{"formula": "rearranged form of amorphous Al2O3 with F, after adsorbing 5.4 HF per nm²", "case": "removal of one surface atom as H2O(g), 1.11 nm² cell", "xc": "r2SCAN+rVV10", "remark": "not checked against measurements; a rebuilt layer, which a real surface needn't reach; an upper bound; one patch of a glass that a learned potential made", "removal energy (at the easiest site found, with any ligands taken from the surface) [eV]": 1.29}
{"formula": "amorphous In-Ga oxide (In:Ga = 1:5)", "case": "O atom (neighbours Ga at 1.87 Å (which has 5 O), Ga at 1.88 Å (4 O), Ga at 1.96 Å (4 O); 2.87 Å from the defect) at an O vacancy (charge +2; the missing O was bonded to 2 In and 2 Ga; nearest metals Ga at 2.0 Å, In at 2.4 Å, In at 3.0 Å, Ga at 3.1 Å and In at 3.3 Å)", "xc": "LAK with a full core hole on r2SCAN geometries", "remark": "such values missed their lab check; a learned potential made the glass; includes a lasting rearrangement of the glass", "shift of the onset of the O K-edge absorption (relative to the same atom without the defect) [eV]": 0.59, "shift of the centroid of the O K-edge absorption (relative to the same atom without the defect) [eV]": 0.12}
{"formula": "AlAs", "sg": "F-43m", "case": "B on Al's site at the As core of the perfect 60° dislocation, Burgers vector 1/2⟨110⟩, line along ⟨110⟩, glide plane (111), core structure: glide set, with a 5/7 ring and a single period, one defect per 16.1 Å of line", "xc": "r2SCAN meta-GGA", "remark": "this method missed its lab check in Si", "binding energy to the dislocation (positive if they attract, charge 0) [eV]": 0.62}
{"formula": "Ga vacancy near the interface of Si3N4 on polar Al0.25Ga0.75N", "case": "3.9 Å deep in Al0.25Ga0.75N from interface 2, the N-polar (000-1) face of Al0.25Ga0.75N in contact with Si3N4, 4-fold N coordinated", "xc": "HSE06 hybrid DFT", "remark": "one site in one model; a nearby site is lower; a lower state of another sort isn't counted; this method missed its lab check", "effective correlation energy U (charge 0) [eV]": 0.59}
{"formula": "Br-substituted ZnSe (F-43m, Se-site dopant fraction 6.25%, dopant concentration 1.4×10²¹ cm⁻³)", "case": "non-SOC calculation, ordered array of neutral impurities, host at its undoped r2SCAN lattice constants", "xc": "r2SCAN meta-GGA", "remark": "the same calculation in HSE06 missed its lab check; the sampled k-points may miss some valleys", "Fermi level above the valence band edge [eV]": 3.194, "rise of the absorption edge [eV]": 1.470, "optical effective mass of the electrons [m_e]": 0.415, "unscreened plasma energy [eV]": 2.14}
{"formula": "exchange reaction TaI5(g) + GeH4(g) → TaHI4(g) + GeH3I(g)", "xc": "ωB97X-D3(BJ)", "Ta-I distance (reacting bond in the first reactant) [Å]": 2.61, "Ta-I Mayer bond order (reacting bond in the first reactant)": 1.26, "Hirshfeld charge on the Ta in the first reactant [e]": 0.34, "Ge-H distance (reacting bond in the second reactant) [Å]": 1.53, "Ge-H Mayer bond order (reacting bond in the second reactant)": 0.96, "Hirshfeld charge on the Ge in the second reactant [e]": 0.24}
{"formula": "cubic yttrium oxide", "case": "Ca at the Y position next to a missing O atom, charge 0, spin 1/2, on the Y site with 6 O at a mean 2.28 Å, about C1 symmetry, nucleus: O with 4 Y at 2.25 to 2.32 Å, 4.54 Å from the atom with the most spin", "xc": "r2SCAN on HSE06 geometries", "remark": "in a test radical the isotropic part was over 25% off the all-electron value", "isotropic ¹⁷O hyperfine coupling a [MHz]": -10.6, "axial ¹⁷O hyperfine coupling b (A∥ = a + 2b) [MHz]": -2.71}
{"formula": "the reaction Hf(NH3)I* → Hf(NH2)I* + H* on Hf/N-terminated HfN(100)", "xc": "r2SCAN+rVV10//rev-vdW-DF2", "remark": "the same calculation in rev-vdW-DF2 missed its lab check; the barrier may be too low, as DFT didn't follow the whole path", "activation barrier from the adsorbed reactant [eV]": 0.48}
{"formula": "interstitially incorporated N2 molecule in amorphous indium-zinc oxide (In:Zn molar ratio of 1:2)", "xc": "HSE06 (relaxed in HSE06)", "remark": "a learned potential made the glass; not checked against measurements; a lower hop is often missed; one hop doesn't show how mobile it is", "standard deviation over sites beside voids of the lowest single-hop barrier (charge 0, N2 moves to another place) [eV]": 0.74}
{"formula": "cuprite (cuprous oxide)", "case": "Zn at the Cu position next to the H interstitial, minimum-energy configuration at every charge state", "xc": "HSE06 hybrid DFT", "remark": "not checked against measurements", "relaxation volume (charge 0) [Å³]": 5.3, "slope of the formation energy with tensile biaxial strain in the (001) plane (charge 0, minimum over orientations) [meV/%]": -32, "slope of the formation energy with tensile biaxial strain in the (001) plane (charge 0, maximum over orientations) [meV/%]": 30, "slope of the formation energy with tensile strain under uniaxial stress along [110] (charge 0, minimum over orientations) [meV/%]": -12, "slope of the formation energy with tensile strain under uniaxial stress along [110] (charge 0, maximum over orientations) [meV/%]": 13}
{"formula": "the aqueous cleavage of the Si-Si bond of SiH(OH)-SiH2 in the ring SiH(OH)(SiH2)5 (a cluster model of amorphous silicon) by water", "case": "3 further explicit waters, in pure water, an alternative to the lowest path found, associative path", "xc": "r2SCAN-D4/SMD//B3LYP-D4", "remark": "this method missed its lab check; the vibrations don't confirm a saddle", "Gibbs energy barrier at 25 °C (largest rise from the reactants or any minimum reached first) [kJ/mol]": 87.5}
{"formula": "K atom inserted into amorphous Ni60Nb40", "case": "geometry-optimized from the largest cavities, site average", "xc": "RPBE on r2SCAN geometries", "remark": "not checked against measurements; a learned potential made the glass", "solution energy (against bulk K) [eV]": 5.01, "solution energy at the easiest hop's saddle (against bulk K) [eV]": 6.53}
{"formula": "V_O + 2H defect close to the interface of SiO2 on the polar faces of Al0.25Ga0.75N", "case": "a-SiO2, 1.0 Å from interface 1 on metal-polar Al0.25Ga0.75N(0001)", "xc": "r2SCAN meta-GGA", "remark": "one site in one model; not checked against measurements", "binding energy (positive if bound) relative to 2 free H atoms (charge +1 before and after) [eV]": 5.11, "binding energy (positive if bound) relative to 2 free H atoms (charge 0 before and after) [eV]": 6.18, "binding energy (positive if bound) relative to 2 free H atoms (Fermi level at the CBM of Al0.25Ga0.75N) [eV]": 6.18}
{"formula": "α-cristobalite SiO2(101) with a single-silanol density of 4.9 nm⁻²", "case": "loss peak (mostly the O-H stretch of hydrogen-bonded OH bonded to Si) in the infrared difference spectrum (after less before, reacting groups only, field normal to the surface, 20 cm-1 line width) of the step O-HfCl3* + H2S → O-HfCl2(SH)* + HCl (earlier: HfCl4 binds at O-H and loses Cl as HCl), supercell cross-section 1.6 nm²", "xc": "r2SCAN+rVV10", "remark": "not checked against measurements; the product may have lower forms", "infrared intensity lost (per cell, as that of one line of the same height) [km/mol]": 110}
{"formula": "TiO2-terminated tetragonal SrTiO3 (001), originally clean, after adsorbing 9.9 HCl per square nanometre", "case": "removal of one surface atom as SrCl2(g), 1.21 nm^2 surface supercell", "xc": "r2SCAN+rVV10", "remark": "not checked against measurements; a rebuilt layer, which a real surface needn't reach; an upper bound", "removal energy (at the easiest site found, with any ligands taken from the surface) [eV]": 3.88}
{"formula": "unpassivated clean AlN(10-10) surface", "case": "neutral S atom on N's site, periodic surface cell, 1.23 nm²", "xc": "r2SCAN+rVV10", "remark": "this method missed its lab check; the reference's carrier lies at the surface, so it depends on that one's depth", "segregation energy from the sixth atomic layer to the top atomic layer (negative if favourable) [eV]": -3.26, "segregation energy from the sixth atomic layer to the second atomic layer (negative if favourable) [eV]": -1.03, "segregation energy from the sixth atomic layer to the third atomic layer (negative if favourable) [eV]": -0.77, "segregation energy from the sixth atomic layer to the fourth atomic layer (negative if favourable) [eV]": -0.30}